[r²SCAN] amorphous gallium zinc oxide with an atomic Ga:Zn ratio of 1:2, O atom (bonded to 1 Ga and 2 Zn; 3.46 Å from the defect) at interstitial H (charge +1; as a hydroxyl; nearest metals Ga at 2.5 Å, Zn at 2.6 Å, Zn at 2.7 Å, Ga at 2.8 Å and Zn at 3.0 Å) (remark: such values missed their lab check; a learned potential made the glass; includes a lasting rearrangement of the glass; the sign means little, as η is near 1): electric quadrupole coupling constant C_Q of the O-17 nucleus = 5.14 MHz, ηQ = 0.94
[B2GP-PLYP-D3(BJ)//ωB97X-D3(BJ)] the gas-phase dissociative electron attachment e⁻ + Mn(OH)(hfac) → Mn(hfac)⁻ + OH, hfac: hexafluoroacetylacetonato (remark: not checked against measurements): thermochemical reaction threshold ΔE(0 K) = 2.53 eV
[HSE] alpha-quartz silica, Na_{i}-Sn_{Si} associate, charge 0, spin 1/2, about C1 symmetry, nucleus: Na with 6 O at 2.19 to 2.42 Å, part of the defect, 2.89 Å from the atom with the most spin (remark: the isotropic part lacks core polarization): isotropic ²³Na HFCC = 1.35 MHz, ²³Na axial hyperfine parameter b (with A∥ = a + 2b) = 0.37 MHz
[r2SCAN+rVV10] single Ni adatom on Ir(111) with both in-plane lattice constants reduced by 1.5% (remark: this method missed its lab check on metal adatoms): adsorption energy referenced to the isolated gas-phase atom (negative if bound) = -4.037 eV
[HSE06-D3(BJ)//r2SCAN+rVV10] Si0.5Ge0.5(100) surface with OH on the Si atom and H on the Ge atom of every dimer, on alternating sides of the dimer row, etch step (*Ge)2(*GeH)Si(OH) + HF(g) → (*Ge)2SiF(OH) + *GeH2 (HF breaking the Si-Ge dimer bond), at the Si that starts bonded to O at 1.66, Ge at 2.39, Ge at 2.39 and Ge at 2.46 Å, whose 2.46 Å bond breaks, 1.22 nm² cell (remark: not checked against measurements; one random arrangement of the alloy): pre-reaction adsorption energy (negative = favorable) = -0.60 eV, E(product) − E(separated reactants) = -1.28 eV
[HSE] ZnO (zinc oxide), Au_{Zn}, net spin 1 μB at charge 0 and 0 μB at charge -1 (remark: from an extrapolated curve; such barriers missed their lab check, and real ones can be far lower): classical activation energy for hole capture at charge -1, from the CC diagram = 0.31 eV
[r²SCAN] C-type scandium oxide, H_{i}-V_{O} associate, charge -1 (remark: such values missed their lab check, which had only other elements): Sc 2p binding energy shift from the defect-free crystal in the initial-state approximation, for one atom 1.8 Å from the defect centre (lower value of 2 site types at this distance) = -0.75 eV, initial-state ΔEB(Sc 2p) w.r.t. perfect crystal (one atom at r = 1.8 Å from defect center, higher-valued of 2 site types at this r) = -0.55 eV, initial-state chemical shift of the scandium 2p binding energy for one atom 2.7 Å from the centre of the defect, referenced to the perfect lattice = -0.56 eV, initial-state chemical shift of the scandium 2p binding energy for one atom 3.0 Å from the centre of the defect, referenced to the perfect lattice = -0.51 eV, Sc 2p binding energy shift from the defect-free crystal in the initial-state approximation, for one atom 3.1 Å from the defect centre (lower value of 2 site types at this distance) = -0.21 eV, initial-state ΔEB(Sc 2p) w.r.t. perfect crystal (one atom at r = 3.1 Å from defect center, higher-valued of 2 site types at this r) = -0.10 eV
[ωB97M-V with measured sublimation enthalpies and rev-vdW-DF2's formation energy of the solid] reaction Cu(P(CH3)3)(acac)(g) + 2 Al(CH3)3(g) → CuAl(s) + Al(acac)(CH3)2(g) + P(CH3)3(g) + 4 CH3(g), acac: acetylacetonate (remark: this method missed its lab check): change in enthalpy on reaction, ΔH, at 298 K = 4.22 eV
[r2SCAN with half a core hole] amorphous In-Ga-Zn-O (In:Ga:Zn = 3:2:1), O atom (neighbours Ga at 1.91 Å (which has 4 O), Zn at 2.02 Å (4 O), In at 2.16 Å (6 O), In at 2.37 Å (6 O)), defect-free, quenched sample 7, 1 eV broadening, energy scale calibrated to ZnO's measured peak (remark: not checked against measurements; a learned potential made the glass): O K-edge absorption cross section at the 1st of 3 peaks = 1.30 Mb, peak absorption cross section at the oxygen K edge (2nd peak out of 3) = 0.86 Mb, peak absorption cross section σ_peak at the oxygen K edge (3rd peak out of 3) = 0.71 Mb
[rev-vdW-DF2] bare CoSi2(111), ending in a Si-Co-Si trilayer, ordered monolayer of the thiol C6H6S (R-SH → RS* + ½ H2, R = phenyl), 3.28 molecules per nm², 2 per cell (remark: not checked against measurements): reaction energy per molecule relative to the uncoated surface and gas-phase molecules (negative = favorable) = -1.61 eV, SAM formation energy per area vs the unfunctionalized surface and gas-phase precursor (favorable when negative) = -5.3 eV/nm², work function of the bare surface = 5.32 eV
[HSE06-D3(BJ)//r2SCAN+rVV10 with a CCSD(T) cluster correction] β-Si3N4(0001) (NH2: 6.0/nm², NH: 6.0/nm²), reaction N-SiH2(NEt2)* + NH2 → N-SiH2(NEtCHMe)* + NH3 (hydrogen abstraction by a radical; following N-H* + SiH2(NEt2)2 → N-SiH2(NEt2)* + HNEt2; the grafted Si is bonded to one NH of the surface), 1.50 nm² cell (remark: not checked against measurements; no other adsorption site was searched): adsorption energy prior to reaction (negative values indicate binding) = 0.03 eV
[DD-PBE0 on HSE06 geometries] HfZrO4 (Pc), Al on Zr's site next to Ta on Hf's site, polar orthorhombic phase, Hf and Zr in alternate (001) planes, charge -1, spin 1/2, about C1 symmetry, nucleus: Hf with 7 O at 2.04 to 2.25 Å, 3.49 Å from the atom with the most spin: Voronoi spin population of the atom = 0.003 electrons
[DD-RSH-CAM] YAG (Y3Al5O12) (Ia-3d), P on Y's site (remark: the host's gap may be too wide): transition level ε(0/-2) measured from the VBM = 6.32 eV, transition level ε(0/-2) measured down from the CBM = 1.76 eV
[r²SCAN] AlN (aluminum nitride), N_{i}-Sc_{Al} associate, charge -1, Cs symmetry, local vibrational mode: the 2nd highest of 2, mainly a stretch of Al-N (remark: may lie within the host's longitudinal optical band): harmonic wavenumber ν̃ = 910 cm-1
[RPBE//rev-vdW-DF2] dissociation of adsorbed Si3H8 into adsorbed SiH3SiHSiH3 and H on Ni/Si-terminated NiSi(010) (b < a < c setting) (remark: not checked against measurements; an adsorbate has partly split; the surface itself rearranges): surface reaction energy ΔE, each adsorbate in its own cell = -0.86 eV
[DD-RSH-CAM] hafnon (hafnium silicate), Gd_{Si} (remark: a charge may not be stable; this method missed its lab check on levels): full width at half maximum of the emission band at room temperature for electron capture at charge 0 = 0.99 eV
[r2SCAN on HSE06 geometries] diamond cubic Si (Fd-3m), Au on Si's site next to Ge on Si's site, charge +1, spin 1, about Cs symmetry, nucleus: Si with 4 Si at 2.35 to 2.36 Å, 5.94 Å from the atom with the most spin, mean of 4 alike (remark: the ground state is unsure): Voronoi spin population of the atom = 0.033 electrons
[RPBE] Ni at the Σ3 (111)[1-10] symmetric tilt grain boundary (coherent twin) in fcc Al, 1.21 solute atoms per nm² (remark: the same calculation in r2SCAN missed its lab check; the solute's site lies off the boundary plane): impurity segregation energy at its preferred segregation site, relative to its preferred site in bulk aluminum (negative if bound) = 0.00 eV
[RPBE on rescaled r2SCAN geometries] NbAl3 (I4/mmm), interstitial Cl, most stable site, Cl taken from HCl with release of H2 (remark: not checked against measurements): heat of solution without zero-point correction = 6.06 eV, solution energy E_sol with r²SCAN ZPE = 6.07 eV
[harmonic transition-state theory on RPBE//rev-vdW-DF2] CHOH* → CH* + OH* on HfSi(210) (Si-term., b < c < a): log10 of the forward rate coefficient in s⁻¹ at 200 °C = 11.6, log10 of the forward rate coefficient in s⁻¹ at 300 °C = 11.9, log10 of the forward rate coefficient in s⁻¹ at 400 °C = 12.2, base-10 logarithm of the per-site reverse rate constant in s⁻¹ at 300 °C and unit coverages = -2.9
[RPBE on rescaled PBEsol geometries] Fe (iron) (Im-3m), cleavage through a sheet of As on Fe sites in the (100) plane, 3.22 As per nm² or 1 per 4 primitive cells of the plane, neutral cell, cut between atomic planes 1.39 Å apart (remark: not checked against measurements): rigid ΔW_sep per As atom (doped minus pure crystal) = -1.50 eV, critical cleavage stress σc for rigid separation, estimated at the PBEsol peak-stress opening = 25.7 GPa, relative change in maximum cleavage stress compared with the pristine crystal, estimated at the PBEsol peak-stress separation = -14.8 %
[HSE06 on r2SCAN geometries] InP (indium phosphide) (F-43m), O on P's site at the perfect screw dislocation, Burgers vector 1/2⟨110⟩, line along ⟨110⟩, core structure: glide set, reconstructed with a double period, one defect per 16.7 Å of line (remark: the same calculation in r2SCAN missed its lab check in Si): defect–dislocation binding energy for q = +1, positive for attraction = 1.40 eV
[LDA on r2SCAN+rVV10 geometries] Y in place of Hf at the 180° domain wall on (010) in polar orthorhombic (Pca21) Hf0.5Zr0.5O2, with the tetragonal pattern kept and the polar layers in register, cations ordered in planes that alternate along c, at -2% biaxial strain across the polar axis, charge -1, defect at (0, 0, 0) of the non-polar parent's cell, one defect per 53 Å² of wall (remark: not checked against measurements; uncorrected for its images' field, which can attract the wall): absolute energy difference between the two domains = 0.007 eV
[HSE] W_Ga with added H near the a-SiO2/a-InGaZnO4 interface, 2.7 Å into the amorphous InGaZnO4 from interface 1 (remark: one site in one model; one charge is only metastable; the glass itself may hold the carrier; the passivant doesn't stay bonded at the defect; includes a wider rearrangement of the stack; an unsure charge correction; not checked against measurements): E(+4/+2) − EV, with EV of amorphous InGaZnO4 = 3.25 eV
[GGA-PBEsol] wurtzite AlN with 16.7% Mg and 16.7% Hf on the cation sublattice, (0001) film at +1% biaxial strain, one quasi-random Al32Mg8Hf8N48 cell, lowest unconstrained path found for polarization reversal in 48 formula units (remark: not checked against measurements): polarization reversal barrier = 56.8 meV per formula unit
[HSE06 on r2SCAN geometries] amorphous In-Zn oxide (In:Zn = 5:1), O atom (bonded to 4 In; 3.57 Å from the defect) at an O vacancy (charge +2; the missing O was bonded to 4 In; nearest metals In at 2.0 Å, In at 2.5 Å, In at 2.9 Å, In at 3.0 Å and Zn at 3.2 Å) (remark: such values missed their lab check; a learned potential made the glass; includes a lasting rearrangement of the glass): electric quadrupole coupling constant C_Q of the O-17 nucleus = 1.08 MHz
[r2SCAN with semicore states] amorphous Ga-Zn oxide (Ga:Zn = 2:1), Ga atom (bonded to 4 O at 1.83 to 1.94 Å), defect-free, quenched sample 3 (remark: such values missed their lab check; a learned potential made the glass): ⁷¹Ga quadrupole coupling C_Q (eQV_zz/h) = 22.8 MHz
[r2SCAN ΔSCF] h-boron nitride (P63/mmc), Be_{B}, at the measured lattice, charge -1, atom: N with 2 B at 1.40 Å and 1 Be at 1.55 Å, 1.5 Å from the defect (remark: such values missed their lab check): N 1s core-electron binding energy shift (ΔCEBE) relative to the pristine lattice = -2.51 eV, N 1s initial-state CLS vs. defect-free bulk = -2.52 eV, final-state contribution to the N 1s core-level shift relative to the perfect crystal = 0.01 eV
[LAK on r2SCAN geometries] amorphous indium zinc oxide with an atomic In:Zn ratio of 2:1, O atom (bonded to 3 In and 1 Zn at 2.10 to 2.27 Å), defect-free, quenched sample 6 (remark: such values missed their lab check; a learned potential made the glass): electric quadrupole coupling constant C_Q of the O-17 nucleus = 1.85 MHz
[r2SCAN on r2SCAN+rVV10 geometries] pristine cobalt (0001) substrate, Br atom (bonded to Hf, and to Co of the surface; one of 2 alike) of intact adsorbed HfBr4, coverage 1.19 per nm²: Br Bader charge (ground state) = -0.58 e, q_Bader(Br) with the core hole (hole charge included) = -0.01 e, number of electrons gained by the adsorbate on core-hole formation from Bader analysis, which overestimates the charge transfer = 0.64
[HSE] ordered AlSb0.5As0.5 (P-4m2), Ir_{Al}, an ordered alloy: shortest Ir–As bond length, q = +1 = 2.40 angstrom, off-centre displacement of the Ir atom at charge +1 = 0.21 angstrom, shortest Ir–As bond length, q = 0 = 2.40 angstrom, off-centre displacement of the Ir atom at charge 0 = 0.32 angstrom, shortest Ir–As bond length, q = -1 = 2.42 angstrom, off-centre displacement of the Ir atom at charge -1 = 0.28 angstrom
[HSE] ordered ZnSe0.25S0.75 (P-43m), Ru_{i}, an ordered alloy (remark: a lower state may be missing; this method missed its lab check on levels): zero-phonon energy for electron capture at a centre of charge +2 = 1.77 eV, reorganization energy for electron capture by the q = +2 defect = 0.52 eV, mean energy of the phonons coupled to electron capture by a center of charge +2 = 23 meV, lower bound on the Huang–Rhys factor S for electron capture in charge state +2 = 23.0, classical barrier for electron capture by multiphonon emission at a center of charge +2 = 0.75 eV, photoluminescence peak energy for radiative recombination of a conduction-band electron with the defect in charge state +2 = 1.25 eV